DFT results

wurtzite AlN in P63mc, Zr on Al's site next to interstitial N, charge -1, spin 1/2, about C1 symmetry
functional: r²SCAN on HSE06 geometries
remark: this charge is never the stable one
net spin on all the Al atoms: 0.07 electrons
net spin on all the N atoms: 0.94 electrons
net spin on all the Zr atoms: -0.01 electrons

alpha-aluminum oxide, Nb_{Al}, spin-3/2 center with charge -1 and roughly C3 symmetry
functional: hybrid DFT (HSE06)
net spin on all the Al atoms: 0.11 electrons
net spin on all the Nb atoms: 2.19 electrons
net spin on all the O atoms: 0.69 electrons